First-principles data

With DFT-r2SCAN, we obtain for an iodine interstitial defect (I_i) in titanium trialuminide (TiAl3) (I4/mmm) (I takes a site of Al and pushes that atom out, under 1 bar each of HI and H2, if no compound forms) (remark: not checked against measurements; the lowest interstitial has a host atom off its site, which may take a high barrier to reach; a lower, broken-up form of the interstitial isn't counted) a log₁₀ solubility of I (I/host atomic ratio) at 100 °C of -76.4, a log₁₀ solubility of I (I/host atomic ratio) at 400 °C of -44.7 and a log₁₀ solubility of I (I/host atomic ratio) at 800 °C of -29.9.
Calculations on an iodine interstitial defect (I_i) in nickel monoaluminide (NiAl) (Pm-3m) (I takes a site of Al and pushes that atom out, under 1 bar each of HI and H2, if no compound forms) with DFT-r2SCAN (remark: not checked against measurements; the lowest interstitial has a host atom off its site, which may take a high barrier to reach; the small cell strains the interstitial, raising its energy) yield a log₁₀ solubility of I (I/host atomic ratio) at 100 °C of -140.5, a log₁₀ solubility of I (I/host atomic ratio) at 400 °C of -79.5 and a log₁₀ solubility of I (I/host atomic ratio) at 800 °C of -51.1.
Calculations on interstitial I in Ti2N (P42/mnm) (under 1 bar each of HI and H2, if no compound forms) with r²SCAN+rVV10 on rescaled r²SCAN geometries (remark: not checked against measurements; the lowest interstitial has a host atom off its site, which may take a high barrier to reach; in the undisturbed crystal it would dissolve less, bind to vacancies more strongly and perhaps move faster; the small cell strains the interstitial, raising its energy) yield a log₁₀ solubility of I (I/host atomic ratio) at 100 °C of -95.7, a log₁₀ solubility of I (I/host atomic ratio) at 400 °C of -55.4 and a log₁₀ solubility of I (I/host atomic ratio) at 800 °C of -36.6.
Calculations on an iodine interstitial defect (I_i) in AlTiN2 (I41/amd) (I takes a site of N and pushes that atom out, under 1 bar of I2, if no compound forms) with DFT-r2SCAN (remark: not checked against measurements; the small cell strains the interstitial, raising its energy) yield a log₁₀ solubility of I (I/host atomic ratio) at 100 °C of -202.6, a log₁₀ solubility of I (I/host atomic ratio) at 400 °C of -114.6 and a log₁₀ solubility of I (I/host atomic ratio) at 800 °C of -73.7.